DFT results

With r2SCAN meta-GGA, we obtain for F-43m 3C-SiC with Zn impurities filling 3.12% of the Si sites (N_Zn = 1.5×10²¹ cm⁻³) (periodic dopants in charge state q = 0, undoped lattice parameters from r2SCAN, w/o SOC) (remark: not checked against measurements; its carriers are neither clearly free nor bound; the valence band edge is ill-defined) a computed mean energy of the second-lowest minority-spin in-gap impurity band relative to the VBM of 0.48 eV, a computed lower edge of the second-lowest minority-spin impurity band in the band gap relative to the VBM of 0.37 eV, a computed E_max of the second-lowest minority-spin gap-state band above the VB edge of 0.60 eV, a fractional occupancy of the second-lowest impurity band in the band gap, minority spin of 4 %, a Zn share of the second-lowest minority-spin impurity band in the gap of 16 % and a fraction of the second-lowest minority-spin in-gap impurity band localized on the neighbors of Zn of 37 %.
Calculations on 3C-SiC (F-43m) with Zn on 1.56% of the Si sites (7.6×10²⁰ cm⁻³) (periodic array of neutral dopants, at the undoped r2SCAN lattice, no spin-orbit coupling) with TASK on r2SCAN geometries (remark: not checked against measurements; the valence band edge is ill-defined) yield a computed mean energy of the second-lowest minority-spin in-gap impurity band relative to the VBM of 0.50 eV, a computed lower edge of the second-lowest minority-spin impurity band in the band gap relative to the VBM of 0.39 eV, a computed E_max of the second-lowest minority-spin gap-state band above the VB edge of 0.59 eV, a fractional occupancy of the second-lowest impurity band in the band gap, minority spin of 4 %, a Zn share of the second-lowest minority-spin impurity band in the gap of 15 % and a fraction of the second-lowest minority-spin in-gap impurity band localized on the neighbors of Zn of 36 %.